Simulation summary

SCAN predicts that a neutral missing niobium atom ($\mathrm{v_{Nb}}$) in Cr3Si-type Nb$_3$Al (32-atom supercell, Al-rich conditions) (remark: doubtful: it includes the strain energy of another functional's geometry) has a formation energy of 2.06 eV.
AM05 gives a neutral Si vacancy (site 3 of 3) in Sn2GeSi5 (Cm) (32-atom cell, from the pure elements) (remark: doubtful: it includes the strain energy of another functional's geometry) a formation energy of 2.03 eV.
SevenNet-0 (machine-learned potential) gives a neutral missing gallium atom ($\mathrm{v_{Ga}}$) (next to 2 S and 2 Te) in Ga$_2$Te$_2$S (Cc, No. 9) (40-atom supercell, elemental reference states) a formation energy of 1.29 eV.
AM05 gives a neutral missing germanium atom ($\mathrm{v_{Ge}}$) (site 1 of 3) in ordered Ge$_{0.25}$Si$_{0.75}$ (P3m1, No. 156) (48-atom supercell, Si-rich conditions) (remark: doubtful: it includes the strain energy of another functional's geometry) a formation energy of 3.34 eV.
PET-OMat-S (machine-learned potential) gives a neutral missing carbon atom ($\mathrm{v_{C}}$) (site 1 of 3) in Ti$_8$C$_5$ (R$\bar{3}$m, No. 166) (26-atom supercell, C-rich conditions) a formation energy of 2.66 eV.
PET-OMat-S (machine-learned potential) gives a neutral Mo interstitial in WMo3Te8 (Pmm2) (24-atom cell, from the pure elements) (remark: doubtful: it includes the strain energy of another functional's geometry) a formation energy of 3.44 eV.
MACE-MPA-0+D3(BJ) (machine-learned potential) gives a neutral missing sulfur atom ($\mathrm{v_{S}}$) in molybdenite (MoS$_2$) (P6$_3$/mmc, No. 194) (+1% biaxial (0001) strain, 24-atom supercell, Mo-rich conditions) a formation energy of 1.58 eV.
DFT (PBEsol) predicts that a neutral missing vanadium atom ($\mathrm{Va_{V}}$) in VMn (Pm$\bar{3}$m, No. 221) (32-atom supercell, Mn-rich conditions) (remark: doubtful: it includes the strain energy of another functional's geometry) has a formation energy of 3.44 eV.
rev-vdW-DF2 gives a neutral Cu interstitial in NbWSe2Te2 (P-6m2) (24-atom cell, from the pure elements) a formation energy of 0.12 eV.
DFT-LDA predicts that a neutral missing carbon atom ($\mathrm{v_{C}}$) in Si$_4$Ge$_3$C (P$\bar{4}$3m, No. 215) (32-atom supercell, elemental reference states) (remark: doubtful: it includes the strain energy of another functional's geometry) has a formation energy of -0.02 eV.
DFT (r2SCAN) predicts that a neutral Cu interstitial in SnGeSi8 (R3m) (30-atom cell, from the pure elements) (remark: doubtful: it includes the strain energy of another functional's geometry) has a formation energy of 1.56 eV.
PET-OMat-S (machine-learned potential) predicts that a neutral missing aluminum atom ($\mathrm{v_{Al}}$) (site 2 of 3) in Al$_3$BP$_4$ (Cm, No. 8) (32-atom supercell, elemental reference states) (remark: doubtful: the cell, or its vacuum, may be too small for this result) has a formation energy of 2.96 eV.
MACE-MPA-0 (machine-learned potential) predicts that a neutral oxygen interstitial ($\mathrm{O_{i}}$) in ZrAs (Fm$\bar{3}$m, No. 225) (32-atom supercell, Zr-rich conditions) has a formation energy of -2.30 eV.
DFT (r2SCAN) gives a neutral boron interstitial ($\mathrm{B_{i}}$) in MnP-type PdGe (Pnma, No. 62) (32-atom supercell, Ge-rich conditions) a formation energy of 2.72 eV.
DFT (PBE) gives a neutral missing antimony atom ($\mathrm{v_{Sb}}$) (next to 4 In and 2 Sb) in ordered In$_{0.5}$Ga$_{0.5}$Sb (Cm, No. 8) (32-atom supercell, elemental reference states) (remark: doubtful: it includes the strain energy of another functional's geometry) a formation energy of 0.07 eV.
DFT (PBE) predicts that a neutral germanium-on-silicon antisite ($\mathrm{Ge_{Si}}$) in Ge$_2$SiC (P$\bar{4}$m2, No. 115) (32-atom supercell, elemental reference states) (remark: doubtful: it includes the strain energy of another functional's geometry) has a formation energy of 0.21 eV.
MACE-MPA-0 (machine-learned potential) gives a neutral missing zinc atom ($\mathrm{v_{Zn}}$) (site 1 of 2) in MgCdZn$_4$O$_6$ (R3, No. 146) (24-atom supercell, elemental reference states) a formation energy of 4.69 eV.
DFT (PBEsol) gives a neutral H interstitial in Ge3Si13 (Cm) (32-atom cell, Ge-rich) a formation energy of 1.32 eV.
MACE-MPA-0 (machine-learned potential) predicts that a neutral Cd vacancy in CdSnO3 (C2/m) (30-atom cell, from the pure elements) has a formation energy of 4.22 eV.
MACE-MPA-0 (machine-learned potential) gives a neutral missing scandium atom ($\mathrm{v_{Sc}}$) in ScNi$_2$Si$_2$ (I4/mmm, No. 139) (25-atom supercell, elemental reference states) a formation energy of 3.77 eV.
DFT (PBEsol) gives a neutral cadmium-on-zinc antisite ($\mathrm{Cd_{Zn}}$) (site 2 of 2) in ordered Cd$_{0.5}$Zn$_{0.5}$S (P3m1, No. 156) (32-atom supercell, elemental reference states) a formation energy of 0.34 eV.
MACE-MPA-0+D3(BJ) (machine-learned potential) predicts that a neutral missing oxygen atom ($\mathrm{v_{O}}$) (next to 1 Ge, 1 Si and 1 Sn) in ordered Sn$_{0.25}$Ge$_{0.5}$Si$_{0.25}$O$_2$ (Cmm2, No. 35) (24-atom supercell, elemental reference states) has a formation energy of 4.47 eV.
DFT (PBEsol) predicts that a neutral Cd interstitial in Cd4SSe2Te (Pm) (under -1% of biaxial strain in the (001) plane (on the ordered crystal's own axes), 32-atom cell, from the pure elements) has a formation energy of 1.61 eV.
MACE-MPA-0 (machine-learned potential) predicts that a neutral missing oxygen atom ($\mathrm{v_{O}}$) (3-fold site) in Zn$_2$HfSnO$_6$ (R3, No. 146) (40-atom supercell, elemental reference states) has a formation energy of 4.70 eV.